Computed values

With r2SCAN on r2SCAN+rVV10 geometries, we obtain for a slab model of the monoclinic ZrO₂ (1̄01) surface (P21/c, free-standing, 8 cation layers) (oxygen replaced with nitrogen on both faces, 1 × (3 out, 2 in) per face per 35 Å² cell) (remark: not checked against measurements) a surface energy σ (mean of both faces, relative to the crystal and free NH3 and H2O at 0 K) of 3.49 J/m^2, a relative energy (references: monoclinic P21/c bulk, free NH₃ and free H₂O, 0 K) of 963.0 meV per cation, a reaction energy per 3 O replaced by 2 N in the bare film, consuming NH₃ and releasing H₂O (negative if favorable) of 4.468 eV and an unsigned vacuum potential jump ΔV_vac between opposite faces of 0.00 eV.